Simulation summary

Q: What does r2SCAN give for Sn₄In₄Ag (I4̄2m, No. 121)?
A: The elastic modulus c11 is 60.0 GPa, the elastic modulus c12 is 52.7 GPa, the elastic modulus c13 is 38.1 GPa, the elastic modulus c33 is 76.0 GPa, the elastic modulus c44 is 7.6 GPa and the elastic modulus c66 is 12.3 GPa.

Task: estimate the r2SCAN result for Pt₂Rh₉Ru (P4/mmm, No. 123).
Answer: real dielectric function ε_1(633 nm) -35 and imaginary part of the dielectric function at 633 nm 32